Computed values

Task: estimate the GGA-PBEsol result for Hf2NbTi5Si8 (Pmm2) (-1.2% biaxial strain in the (010) plane).
Answer: DOS within ~0.4 eV of EF 0.586 states/eV per atom, E_strained − E_unstrained 2.310 meV/atom and direction-averaged in-plane stress σip (positive for tension) -1.828 GPa

Q: What does GGA-PBEsol give for molybdenum diboride (P6₃/mmc) (uniaxial [11̄00] strain of +2.25%)?
A: The DOS within ~0.4 eV of EF is 0.279 states/eV per atom, the E_strained − E_unstrained is 7.193 meV/atom and the σ (uniaxial, tension positive) is 11.54 GPa.

Task: estimate the GGA-PBE result for W3MoSi8 (C2/m) (-2.25% uniaxial strain along [100]).
Answer: DOS within ~0.4 eV of EF 0.123 states/eV per atom

Q: What does GGA-PBE give for Rb₄AgInH₈ (Cmmm)?
A: The DOS within ~0.4 eV of EF is 0.331 states/eV per atom.

Q: What does r²SCAN give for Ta₂Nb₃VN₆ (P3m1) (P3m1 ordering, 0% unlike pairs)?
A: The DOS within ~0.4 eV of EF is 0.113 states/eV per atom and the ΔE relative to the P3m1 ordered structure (10% unlike pairs) is 1.350 meV/atom.

Task: estimate the PW91 result for PtGa (P4/mmm).
Answer: DOS within ~0.4 eV of EF 0.336 states/eV per atom

Task: estimate the TPSS result for TaVS5 (Cmcm) (at 6 GPa).
Answer: DOS within ~0.4 eV of EF 0.421 states/eV per atom

Task: estimate the rev-vdW-DF2 result for orthorhombic palladium disulfide ((001) plane strained biaxially by -0.5%) (remark: doubtful).
Answer: DOS within ~0.4 eV of EF 0.142 states/eV per atom

Task: estimate the GGA-PBE result for Nb₃TiO₈ (C2/m) ((001) plane strained biaxially by -3%).
Answer: DOS within ~0.4 eV of EF 0.477 states/eV per atom, electron spin polarization in an energy window around EF 2.58 %, E_strained − E_unstrained 16.55 meV/atom and direction-averaged in-plane stress σip (positive for tension) -7.420 GPa

Task: estimate the optB88-vdW result for Hf2Ta3V2C7 (R3m).
Answer: DOS within ~0.4 eV of EF 0.353 states/eV per atom

Task: estimate the r²SCAN result for MnCoSb₆ (C2/m).
Answer: DOS within ~0.4 eV of EF 0.336 states/eV per atom, electron spin polarization in an energy window around EF -74.55 % and largest on-site spin moment 2.592 Bohr magnetons

Task: estimate the DFT-LDA result for NbW₃Te₈ (P6̄m2) (remark: doubtful).
Answer: DOS within ~0.4 eV of EF 0.283 states/eV per atom